Crystal	Case	Method	Remark	Quadrupole coupling C_Q of ¹⁷O [MHz]
amorphous InGaZnO4	O atom (bonded to 1 In, 1 Ga and 1 Zn; to 2 In, 1 Ga and 1 Zn without the defect; 2.99 Å from the defect) at interstitial H (charge -1; as a hydroxyl; nearest metals Ga at 2.3 Å, Ga at 2.5 Å, Zn at 2.8 Å, In at 2.9 Å and In at 3.0 Å)	HSE06 on r2SCAN geometries	such values missed their lab check; a learned potential made the glass; it may ionize in a larger cell; metals trap two of the electrons, and in HSE06 such forms are almost never as stable as charge +1; includes a lasting rearrangement of the glass	5.01